Computed values

Crystal	Space group	Case	Functional	Surface energy γ [J/m2]
rhombohedral CoPdOSe	R3m, rhombohedral	(11-20) slab, 9.5 Å slab	DFT-PBE	0.34